First-principles data

1. MgAu6Zn5 in No. 65: r2SCAN meta-GGA product of resistivity and electron mean free path along the least favourable axis 10.6 ×10⁻¹⁶ Ω m²
2. Ba2Mg12In7 in No. 147: r2SCAN meta-GGA product of resistivity and electron mean free path along the least favourable axis 32.6 ×10⁻¹⁶ Ω m²